Simulation summary

Q: What does MACE-MPA-0 (machine-learned potential) give for TaSiNi12Ga2 (I4/mmm, No. 139)?
A: The shear modulus (Hill average) is 83.68 GPa, the Young's modulus (Hill average) is 219.1 GPa, the elastic constant C11 is 330.9 GPa, the elastic constant C12 is 91.34 GPa, the elastic constant C13 is 157.4 GPa and the elastic constant C33 is 249.3 GPa.

Q: What does rVV10 give for C28H10F8Se4 (P2_1/c, No. 14)?
A: The shear modulus (Hill average) is 4.81 GPa, the Young's modulus (Hill average) is 13.11 GPa and the Poisson's ratio (Hill average) is 0.362.